Computed values

## α-quartz O$_2$Si (space group P3$_2$21, #154), substitutional Ga on the Si site paired with substitutional P on the Si site, charge 0, C1 symmetry
HSE06 at r2SCAN's lattice results
mean separation of the defect's phosphorus atom from 4 neighbouring oxygen atoms: 1.529 Å